PtNi3S6 (R-3, no. 148), R-3 chemical order, 50% hetero-pairs by PET-OMat-S (machine-learned potential) → volume per atom 16 Å3/atom